Computed values

Crystal	Space group	Method	Bulk modulus [GPa]	expt.
CsAlSeS	P2_1/c	r2SCAN	16	-
TlSbO2	P2/c	r2SCAN	19	-
YSe2S	Cmcm	r2SCAN+rVV10	60	-
GeO2	I41/amd	PBEsol	182	GeO2 (rutile type, P42/mnm): bulk modulus = 250 GPa
Rb4Ge2Sb2OS7I2	P1	r2SCAN+rVV10	16	-
chalcopyrite ZnGeSb2	I-42d	r2SCAN+rVV10	55	-
CuPdAl2O4	R-3m	r2SCAN	198	-
CaMnSn	P4/nmm	r2SCAN	48	-
TcGe	Pnma	r2SCAN	205	-
RhIrS3	R-3	r2SCAN+rVV10	171	-
PtTiO4	P21/m	r2SCAN	137	-
Ta2Zn3Al14Si	R-3m	r2SCAN	109	-
Li16Cu5Al11	F-43m	r2SCAN	53	-
SrCa3Al4Ge4	P-6m2	r2SCAN	52	-
Y2Co3Al9	Cmcm	r2SCAN	120	-
Cr2Co2Rh2Ga7	R-3m	r2SCAN	152	-
Na2InIrS4	R-3m	r2SCAN	66	-
ScGe3	Pm-3m	r2SCAN	85	-
arsenopyrite-type FeAsSe	-	r2SCAN+rVV10	137	-
Ca5Si2N6	C2/m	r2SCAN	104	-
Na2Ta3S6	P-62m	r2SCAN	69	-
KTaO2F	P3121	r2SCAN	148	-
columbite-type magnesium niobate	-	r2SCAN	150	-
MgTi2Ta2N6	C2	r2SCAN	227	-
LaHfTaO6	Pna2_1	r2SCAN	171	-
Sc4Zr2Si6O19N2	C2/m	r2SCAN	177	-
tellurium disulfide (TeS2)	R-3m	r2SCAN+D4	30	-
ZnGa2GeN4	Pmc21	r2SCAN	192	-
W3Si2O12	C2/c	r2SCAN+U	95	-
Pd4Au5	C2/m	r2SCAN	168	-
ThHf3Zr4TeS23	Pm	r2SCAN+rVV10	40	-
TiNb2	P-3m1	r2SCAN+rVV10	157	-